Calculated properties

ZnB2O4 (C2/c) was studied in vdW-DF2, where its V/N equals 8.8 Å^3/atom.
rhombohedral NiMoO$_3$ (R$\bar{3}$) (+1% equibiaxial strain in (0001)) was studied in r2SCAN+rVV10, where its net magnetization equals 0.20 μB/atom.
trigonal Ga$_2$SbN$_2$As (P3m1) was studied in r2SCAN meta-GGA, where its c-axis resistivity–mean free path product equals 983.8 10⁻¹⁶ Ω m².
Within r2SCAN meta-GGA, Zn3Pt6CoNi2 (C2/m) (on the lattice of Mg3Pt6CoNi2) is found to have a calculated electronic band gap of 0.00 eV.